Computed values

Q: What does rVV10 give for a neutral Co-on-Mg antisite in cubic CoRuTaMg [F-43m] (32-atom supercell, elemental reference states) (remark: doubtful: it includes the strain energy of another functional's geometry)?
A: The formation energy is 0.90 eV.

Task: estimate the PBEsol result for a neutral Sb vacancy in Hf3Zr3CoSb2 [P-62m] (27-atom cell, from the pure elements).
Answer: formation energy 4.31 eV

Task: estimate the PET-OMAD-S (machine-learned potential) result for a neutral vacant Bi site in trigonal Bi2ScBa3O9 [P-3m1] (30-atom supercell, elemental reference states).
Answer: formation energy 8.08 eV

Task: estimate the LDA result for a neutral vacant Ag site in rhombohedral AgRb5Sb2 [R-3m] (32-atom supercell, elemental reference states) (remark: doubtful: it includes the strain energy of another functional's geometry).
Answer: formation energy 1.19 eV